## ScTiIr (#62)
DFT-PBEsol results
DOS near E_F (about ±0.4 eV): 0.946 states/eV per atom
VRH shear modulus G: 39.27 GPa
Young's modulus (Voigt–Reuss–Hill average): 107.7 GPa
Poisson's ratio ν_H in the Hill approximation: 0.372
polycrystalline longitudinal sound velocity: 4.647 km/s
S-wave velocity of the polycrystalline material: 2.100 km/s